Calculated properties

ZnSnO3 (zinc tin trioxide) (space group P4/mbm) by LDA → volume 11.3 Å³/atom
Pt3Ni5 (space group I-4m2) by GGA-PBEsol → volume 12.3 Å³/atom
NiCuAl4 (space group P3m1), -1% biaxial strain in the (10-10) plane by EAM (force field) → volume 14.9 Å³/atom
RbMgBiCl6 (space group P312), at 4.5 GPa by GGA-PBEsol → volume 26.0 Å³/atom